Simulation summary

DFT (r2SCAN) run on HfZnBi [I4/mmm, no. 139] finished: E_form = -0.18 eV atom⁻¹
WC run on CdScBi [P4/nmm, no. 129] (remark: doubtful: it includes the strain energy of another functional's geometry) finished: E_form = -0.38 eV atom⁻¹